formula & space group & case & theory & remark & result \\
\hline
monoclinic HfO2 & P21/c & Cu on Hf's site, charge +1, spin 1, about C1 symmetry, nucleus: O with 3 Hf at 2.07 to 2.17 Å and 1 O at 2.30 Å, 4.97 Å from the atom with the most spin & r²SCAN on HSE06 geometries & a lower, rearranged state exists; the ground state is unsure; in a test radical the isotropic part was over 25% off the all-electron value & ¹⁷O hyperfine coupling (A_xx + A_yy + A_zz)/3 -26.7 MHz; ¹⁷O dipolar hyperfine coupling T (A∥ = a_iso + 2T) -20.2 MHz \\
alpha-quartz SiO2 & P3221 & B on Si's site, charge +1, spin 1, about C2 symmetry, nucleus: O with 1 B at 1.47 Å and 1 Si at 1.69 Å, with the most spin, mean of 2 alike & PBEsol on HSE06 geometries & a lower, rearranged state exists; HSE06, which gave the structure, may spread the hole too far & ¹⁷O hyperfine coupling (A_xx + A_yy + A_zz)/3 -8.93 MHz; ¹⁷O dipolar hyperfine coupling T (A∥ = a_iso + 2T) -31.5 MHz; ¹⁷O quadrupolar coupling constant C_Q 7.08 MHz; spin density integrated over the atom's Voronoi cell 0.429 electrons \\
θ-Al₂O₃ & - & Al monovacancy, charge +2, spin 3/2, on the Al site with 4 O at a mean 1.77 Å, about C1 symmetry, nucleus: O with 1 O at 1.32 Å and 2 Al at 1.92 to 2.10 Å, 5.35 Å from the atom with the most spin & HSE06 hybrid DFT & a lower, rearranged state exists; the state is in doubt; the ground state is unsure & ¹⁷O hyperfine coupling (A_xx + A_yy + A_zz)/3 -10.8 MHz; ¹⁷O dipolar hyperfine coupling T (A∥ = a_iso + 2T) -19.0 MHz; ¹⁷O quadrupolar coupling constant C_Q -14.5 MHz; electric field gradient asymmetry parameter 0.42; spin density integrated over the atom's Voronoi cell 0.307 electrons; s-projected spin magnetization within the atom's PAW sphere 0.006 electrons \\